Simulation summary

## PdPt3CaB (space group P6/mmm), neutral B vacancy defect, cell size N_atoms = 36
MS0 results
N(E) within ~0.4 eV of EF: 0.487 states/eV per atom

## TiNb2Ru3 (space group P4/mmm), Zr substituting for Ti, 1 in 4
DFT-PBEsol results
N(E) within ~0.4 eV of EF: 0.932 states/eV per atom

## FeRh6Pt (space group P4/mmm), Au substituting for Fe, 1 in 4
DFT-PBEsol results
N(E) within ~0.4 eV of EF: 1.333 states/eV per atom
spin polarization P close to the Fermi level: 3.04 %
total magnetization of the cell: 2.903 μB
max. atomic spin moment ms: 2.864 μB

## Al11Re4 (space group P-1), neutral Al vacancy defect (site 4 of 6), cell size N_atoms = 30
TM results
N(E) within ~0.4 eV of EF: 0.389 states/eV per atom

## La8SbP3Te4 (space group R-3m)
mBEEF results
N(E) within ~0.4 eV of EF: 0.445 states/eV per atom

## Co7Rh3 (space group Cm), Ru-on-Rh substitution (next to 10 Co and 2 Rh), 1-in-9 replacement
r2SCAN+rVV10 results
N(E) within ~0.4 eV of EF: 0.860 states/eV per atom
spin polarization P close to the Fermi level: -52.59 %
total magnetization of the cell: 46.25 μB
max. atomic spin moment ms: 2.064 μB

## In2Ba3As3P (space group Cm)
DFT (LDA) results
N(E) within ~0.4 eV of EF: 0.113 states/eV per atom

## Ga3Ag3Mg (space group R-3), neutral Mg vacancy defect, cell size N_atoms = 28
DFT-PBEsol results
N(E) within ~0.4 eV of EF: 0.272 states/eV per atom

## Pd3CdO4 (space group Pm-3n), neutral interstitial Cd, cell size N_atoms = 32
OFR2 results
N(E) within ~0.4 eV of EF: 0.249 states/eV per atom

## ScAl2Si2 (space group P-3m1)
DFT (LDA) results
N(E) within ~0.4 eV of EF: 0.345 states/eV per atom

## Al8C3N4 (space group R-3m), Si substituting for Al (next to 3 C), 3.12% Si
r2SCAN-L results
N(E) within ~0.4 eV of EF: 0.046 states/eV per atom

## Ta3NbP4 (space group Pmm2), neutral P vacancy (site 2 of 4), 32-atom cell
HSE12s results
N(E) within ~0.4 eV of EF: 0.224 states/eV per atom

## WMoGe2Si2 (space group Amm2), neutral Mo vacancy, 36-atom cell
rev-vdW-DF2 results
N(E) within ~0.4 eV of EF: 0.170 states/eV per atom

## Pt2Se3Te (space group P2/m)
r2SCAN+rVV10 results
N(E) within ~0.4 eV of EF: 0.282 states/eV per atom

## FeYB (space group P4/nmm)
DFT-r2SCAN results
N(E) within ~0.4 eV of EF: 0.721 states/eV per atom
spin polarization P close to the Fermi level: -35.53 %
max. atomic spin moment ms: 1.278 μB

## AlIn2Zr3 (space group P4/mmm), Zn-on-Al substitution, 1-in-4 replacement
DFT (LDA) results
N(E) within ~0.4 eV of EF: 0.710 states/eV per atom

## (010) Cu2Ti surface (space group Cmcm), film 11.3 angstroms in thickness
DFT (LDA) results
N(E) within ~0.4 eV of EF: 0.705 states/eV per atom

## Ni3CdO4 (space group Pm-3n)
OFR2 results
N(E) within ~0.4 eV of EF: 0.358 states/eV per atom

## PtCo2 (space group Pnma), neutral Pt vacancy defect, cell size N_atoms = 24
SOGGA11 results
N(E) within ~0.4 eV of EF: 1.258 states/eV per atom
spin polarization P close to the Fermi level: -59.28 %
total magnetization of the cell: 30.88 μB
max. atomic spin moment ms: 1.827 μB

## Ga8RhSc2 (space group Cmmm), Ta-on-Sc substitution, 1-in-6 replacement
DFT-HSE06 results
N(E) within ~0.4 eV of EF: 0.270 states/eV per atom

## Ni2VTiSi4 (space group I4/mmm)
WC results
N(E) within ~0.4 eV of EF: 0.645 states/eV per atom

## WAl5 (space group P6322)
DFT-PBEsol results
N(E) within ~0.4 eV of EF: 0.197 states/eV per atom

## VTiGe (space group I4/mmm), neutral Ti on the Ge site, cell size N_atoms = 30
r2SCAN-L results
N(E) within ~0.4 eV of EF: 0.706 states/eV per atom

## ordered Zr0.75Ti0.25Rh (space group P4/mmm)
DFT-HSE06 results
N(E) within ~0.4 eV of EF: 0.671 states/eV per atom

## Ta2Zr (space group P6_3/mmc)
DFT-r2SCAN results
N(E) within ~0.4 eV of EF: 1.443 states/eV per atom

## RuVTi2O6 (space group R3), neutral Ti on the Ru site, cell size N_atoms = 40
r2SCAN+rVV10 results
N(E) within ~0.4 eV of EF: 0.428 states/eV per atom
spin polarization P close to the Fermi level: 37.60 %
total magnetization of the cell: 11.91 μB
max. atomic spin moment ms: 1.988 μB

## MoTaC2 (space group P3), Zr-on-Ta substitution (site 1 of 3), 1-in-9 replacement
DFT-HSE06 results
N(E) within ~0.4 eV of EF: 0.222 states/eV per atom

## ZnSc2La (space group P4/mmm), neutral Zn vacancy defect, cell size N_atoms = 32
DFT-PBEsol results
N(E) within ~0.4 eV of EF: 1.288 states/eV per atom

## TiMo3S2Te6 (space group P3m1), As substituting for Te (site 1 of 6), 1 in 24
DFT-HSE06 results
N(E) within ~0.4 eV of EF: 0.171 states/eV per atom

## D019 YMg3 (space group P6_3/mmc), neutral interstitial Mg, cell size N_atoms = 24
HSEsol results
N(E) within ~0.4 eV of EF: 0.522 states/eV per atom

## ZnRh4Ge2 (space group P4/mmm), neutral Rh vacancy defect, cell size N_atoms = 28
DFT-r2SCAN results
N(E) within ~0.4 eV of EF: 0.347 states/eV per atom

## Ta2PdAl3 (space group P63/mmc), neutral Pd-on-Al antisite, 36-atom cell
HSEsol results
N(E) within ~0.4 eV of EF: 0.359 states/eV per atom